Q: What does PBEsol give for hexagonal AcN (actinium nitride) (P63mc)?
A: The elastic constant C44 is 27.19 GPa, the Poisson's ratio (Hill average) is 0.405, the longitudinal speed of sound in a polycrystal is 3.555 km/s, the transverse speed of sound in a polycrystal is 1.423 km/s and the elastic Debye temperature is 165.8 K.

Q: What does PBE give for rhombohedral CePb2TaO6 (cerium lead tantalum oxide) (R3) (remark: doubtful)?
A: The volume is 16.4 Å³/atom.